Calculated properties

With hybrid DFT (HSE06), we obtain for FeAl₆ (Cmcm, #63) an electronic density of states near the Fermi level (within about 0.4 eV) of 0.249 states/eV per atom.
With DFT (r2SCAN), we obtain for Ti₂Cu₃Al (P6₃/mmc, #194) an electronic density of states near the Fermi level (within about 0.4 eV) of 0.638 states/eV per atom, a spin polarization around the Fermi energy of 13.87 % and a highest spin moment of any atom of 1.190 μ_B.